DFT results

With PBEsol on HSE06 geometries, we obtain for a pair made of a substitutional N impurity at the O site and a substitutional Sc impurity at the Hf site in monoclinic HfO2 (charge -1, spin 1/2, on the O site with 4 Hf at a mean 2.20 Å, about C1 symmetry, nucleus: O with 3 Hf at 2.04 to 2.16 Å, 2.78 Å from the atom with the most spin) (remark: this charge is never the stable one) a ¹⁷O A_iso of -6.67 MHz, an axial component of the ¹⁷O hyperfine tensor, (A∥ − A_iso)/2 of -7.00 MHz, a ¹⁷O nuclear quadrupole coupling e²Qq/h of -0.53 MHz and a local spin population from Voronoi analysis of 0.044 electrons. With DD-PBE0 on HSE06 geometries, we obtain for Pt on Hf's site in HfZrO4 (Pc) (polar orthorhombic phase, Hf and Zr in alternate (001) planes, charge -1, spin 1/2, about C1 symmetry, nucleus: O with 1 Pt at 2.07 Å, 1 Hf at 2.17 Å and 2 Zr at 2.18 to 2.27 Å, 2.07 Å from the atom with the most spin) a ¹⁷O A_iso of -11.6 MHz, an axial component of the ¹⁷O hyperfine tensor, (A∥ − A_iso)/2 of -3.16 MHz, a ¹⁷O nuclear quadrupole coupling e²Qq/h of -4.08 MHz and a local spin population from Voronoi analysis of 0.014 electrons. With PBEsol on HSE06 geometries, we obtain for Rh on Zr's site in monoclinic ZrO2 (P21/c) (charge +1, spin 1, about C1 symmetry, nucleus: O with 1 Rh at 2.03 Å and 3 Zr at 2.19 to 2.32 Å, 2.03 Å from the atom with the most spin) a ¹⁷O A_iso of 0.45 MHz, an axial component of the ¹⁷O hyperfine tensor, (A∥ − A_iso)/2 of 2.82 MHz, a ¹⁷O nuclear quadrupole coupling e²Qq/h of -3.74 MHz and a local spin population from Voronoi analysis of 0.060 electrons. With r2SCAN on HSE06 geometries, we obtain for a pair made of a substitutional C impurity at the Al site and a substitutional Zn impurity at the Al site in alpha-Al2O3 (R-3c, #167) (charge +2, spin 1, about C1 symmetry, nucleus: O with 4 Al at 1.88 to 2.05 Å, 4.48 Å from the atom with the most spin) (remark: in a test radical the isotropic part was over 25% off the all-electron value) a ¹⁷O A_iso of -17.3 MHz and an axial component of the ¹⁷O hyperfine tensor, (A∥ − A_iso)/2 of -16.7 MHz.